Computed values

crystal & case & functional & remark & result \\
\hline
Mn segregant at the Ta-terminated Rh(111)/WC-type TaN(0001) coincidence interface & one solute atom per 1.00 nm², matched at 16:13 surface cells, rotated by 13.9°, TaN strained by 1.5% and 1.5% & RPBE & the same calculation in r2SCAN missed its lab check; an idealized interface, with no sites tried inside the TaN; the conductor would break within itself first & Rice-Wang strengthening energy per solute atom (positive = strengthening, negative = embrittling), solute remaining on the TaN surface 0.69 eV \\
rearranged form of bare monoclinic HfO2(001) & recoil ejection of O from the surface, kick 25° from the outward normal at a random open azimuth to the O atom, which has 2 O-Hf bonds to the surface and is outermost, 1.06 nm² cell at 0 K, one trajectory after a recoil of 10.83 eV & r2SCAN molecular dynamics & - & peak pull-back force F$_{max}$(O) 6.14 eV/Å; outward z-displacement of O at max. force 0.80 Å; polar ejection angle θ as the O clears the surface 47 °; E$_{kin}$,∥(O) on clearing the surface 0.59 eV; slab KE as O clears the surface 0.12 eV; greatest atomic displacement in the substrate at the instant the recoiling O escapes 0.19 Å \\
amorphous InGaZnO$_4$ & Ga atom (with a share of the trapped electrons; neighbours O at 1.88, 1.89 and 1.92 Å; nearest metal In at 2.74 Å; 1.74 Å from the defect) at an O vacancy (charge 0; the missing O was bonded to 1 In, 1 Ga and 2 Zn; nearest metals In at 1.7 Å, Ga at 1.7 Å, Zn at 2.4 Å, Zn at 2.8 Å and In at 3.6 Å) & HSE06 on r2SCAN geometries & such values missed their lab check; a learned potential made the glass & C_Q (e²qQ/h) of ⁷¹Ga -20.9 MHz; quadrupole asymmetry parameter η 0.87 \\
outdiffusion of carbon at the IrSi(011) surface with Si termination & axes b < a < c, 1.3 C atoms/nm², from its most stable site 2.15 to 4.3 Å deep to that up to 2.15 Å deep & BEEF-vdW on rescaled rev-vdW-DF2 geometries & not checked against measurements; a whole plane shifted sideways, so it may depend on the slab's size & zero-point-exclusive overall barrier height 1.43 eV \\
scission of surface-bound Mo(PF$_2$)$_2$(PF$_3$) into surface-bound Mo(PF$_2$)(PF$_3$) and PF$_2$ on Mo(110) & - & r2SCAN+rVV10//rev-vdW-DF2 & this method puts whole depositions too far uphill; a ligand is bound by another atom than usual & ΔE of reaction with adsorbates at infinite separation -0.15 eV \\
gas-phase reaction ScCl2(NMe2) → ScCl2 + NMe2 & - & PBE0-D3(BJ) & not checked against measurements & bond dissociation energy at 298 K (as an enthalpy) 363.1 kJ mol⁻¹; reaction entropy at 298 K and 1 bar 181 J/(mol K) \\
(10$\bar{1}$0)-oriented ruthenium with a clean surface & etch step ClF3(g) → Cl (on 2 Ru) + F (on 1 Ru) + 2 F (each on 2 Ru) (ClF3 breaking its Cl-F bond), 0.92 nm² cell & r2SCAN+rVV10 & not checked against measurements; no saddle was found; r2SCAN+rVV10's magnetism here may be an artefact & E$_a$ from the initial state of the path 0.00 eV \\
CoSi$_2$(111) (bare, Si-Co-Si termination) & Si atom (in SiH3; bonded to 3 H, and to Co and Si of the surface) of reacted SiH3Cl (split into SiH3 (on Co and Si) and Cl (on Co and Si)), coverage 0.91 per nm² & r2SCAN ΔSCF on r2SCAN+rVV10 geometries & its lab check passed, but had no case like this; other products may be lower & Si 2p3/2 core-electron binding energy (CEBE) from E$_F$ on a scale anchored to one measured line 99.93 eV; silicon 2p3/2 core-electron binding energy shift (ΔCEBE) from the same level in the substrate 0.54 eV; initial-state part of BE(Si 2p3/2) − BE(substrate Si 2p3/2) 0.06 eV; final-state term of ΔE$_B$(Si 2p3/2) relative to the substrate peak 0.48 eV \\